Computed values

m-hafnium oxide, tantalum substitutional on hafnium, charge 0, spin 1/2, about C1 symmetry, nucleus: Hf with 7 O at 2.04 to 2.26 Å, 3.29 Å from the atom with the most spin | r2SCAN on HSE06 geometries (remark: hardly checked against measurements for such a metal; the isotropic part lacks core polarization) | ¹⁷⁷Hf isotropic hyperfine parameter a<sub>iso</sub>: 5.49 MHz | ¹⁷⁷Hf anisotropic hyperfine parameter b (A∥ = a + 2b): 0.21 MHz